Simulation summary

At the r²SCAN level, Sc2SeS2 in Immm (at 600 K) shows a κ_L of 4.5 W/m-K, a lattice contribution to thermal conductivity in the isotopically pure limit of 4.6 W/m-K, a phonon thermal conductivity for a grain size of 100 nm of 3.1 W/m-K, a lattice thermal diffusivity (D_lat) of 2.6 mm²/s, a volumetric heat capacity at constant volume of 1.77 MJ/(m³ K) and a heat-capacity-weighted anharmonic phonon linewidth as a percentage of frequency of 4.0.

At the r²SCAN level, Cu2FeSnS4 in P-42m (300 K) shows a κ_L of 9.3 W/m-K, a lattice contribution to thermal conductivity in the isotopically pure limit of 9.5 W/m-K, a phonon thermal conductivity for a grain size of 100 nm of 4.0 W/m-K, a lattice thermal diffusivity (D_lat) of 4.9 mm²/s, a volumetric heat capacity at constant volume of 1.92 MJ/(m³ K) and a heat-capacity-weighted anharmonic phonon linewidth as a percentage of frequency of 2.2.